Compound  Symmetry  Theory  Computed band gap [eV]
LiMoO<sub>3</sub>F  C2/m, No. 12  hybrid DFT (HSE06)  4.94
LaThN<sub>2</sub>I  I4mm, No. 107  hybrid DFT (HSE06)  2.54
KAuTe  Pmma  DD-RSH-CAM with spin-orbit coupling  2.67
AlZrF<sub>7</sub>  Cmme, No. 67  hybrid DFT (HSE06)  7.78